## sanbornite (BaSi2O5)
DFT-r2SCAN results
E_ST (hole): 1.08 eV
hole polaron level above the VBM: 2.57 eV

## Pt9Si2As6(110) slab in Fm-3m
r2SCAN+rVV10 results
vacuum work function: 4.79 eV